Within r²SCAN+rVV10, a surface O atom (bonded to H and Si, and to Ti of the adsorbate; donating an H bond to O; 0.1 Å above the adsorbate-free surface's top heavy atom) beside intact adsorbed TiI4 on Si(100)-(2×1) slab with one OH at the same end of every dimer in a row and one H at the opposite end (at a coverage of 0.85/nm²) (remark: the surface is metastable, as it has a lower form) is found to have an O–H bond length of 0.98 angstrom, an O–Si bond length of 1.73 angstrom, a length of the O-Ti bond to the adsorbed species of 2.20 angstrom and a donated H-bond length (H···O) of 1.98 angstrom.